Calculated properties

compound, case, method, remark, "ΔE_seg (reference: same defect in bulk TiSi₂, negative = segregation favored) [eV]"
diffusion of the Si self-interstitial along the coincidence interface of C54 TiSi2(001) with N-terminated TiN(111), "7 surface cells matched to 19, twisted by 4.2°, TiN under -3.1% and -3.6% strain, shortest axis taken as a and longest as c", r2SCAN, this method missed its lab check; an idealized interface, -2.02